MACE-MPA-0 (machine-learned potential) gives tetragonal Al8Co4Hf (I4/mmm) (+3% (110) biaxial strain) a volume of 14.3 Å³ per atom.